{"formula": "IrBa2O4", "sg": "I4/mmm, #139", "case": "-1.5% uniaxial strain along [110], other dimensions held", "xc": "HSE06 hybrid DFT", "lowest optical phonon at the zone centre (negative if imaginary) [cm⁻¹]": 94.21}